Simulation summary

With r²SCAN, we obtain for MoTa3(015) (#71) a work function of 4.0 eV.

Calculations on B2Be (#63) with r²SCAN yield a net magnetization of 0.0 μ_B/atom.